crystal  space group  theory  remark  result
Cs2F6NaTb elpasolite  -  DFT-HSE06  4f levels left out  calculated least direct gap 9.22 eV
AuBi2NpO8  P-1  DFT-HSE06  -  calculated least direct gap 2.34 eV; calculated band gap with spin-orbit coupling 2.02 eV; calculated least direct gap with spin-orbit coupling 2.16 eV
ZnH2C4O4  C2/c  DFT-HSE06  -  calculated least direct gap 4.72 eV; calculated band gap with spin-orbit coupling 4.69 eV
Ba2K14O9  P-3  DFT-r2SCAN  -  calculated least direct gap 2.01 eV